First-principles data

1. BiSb3Ge2O10 (space group P1): r2SCAN (remark: doubtful) electron effective mass m* 0.70 m₀
2. TaRbCs2S2Se2 (space group Fmm2): r2SCAN electron effective mass m* 0.93 m₀
3. Mg3Sn5O8 (space group P4mm): LDA electron effective mass m* 0.55 m₀
4. ordered AlP0.4Sb0.6 (space group Imm2): PBEsol electron effective mass m* 0.35 m₀
5. Nb4Sr5O15 (space group P-3m1): N12 electron effective mass m* 0.83 m₀
6. LaH2Cl (space group R-3m): TASK electron effective mass m* 2.60 m₀
7. LaLu2NbO7 (space group Cmcm): r2SCAN (remark: doubtful: the cell isn't fully relaxed) electron effective mass m* 1.94 m₀
8. Sr2Ag2ZrSe3S2 (space group C2/m): r2SCAN electron effective mass m* 0.51 m₀
9. SnHf2S5Se (space group Cm): LDA electron effective mass m* 0.53 m₀
10. Ge5SSe3Te (space group R3m): BLYP electron effective mass m* 0.28 m₀
11. In6Al3GaP2As8 (space group C2): r2SCAN electron effective mass m* 0.07 m₀
12. InSc2N3 (space group I4/mmm): PBEsol electron effective mass m* 0.28 m₀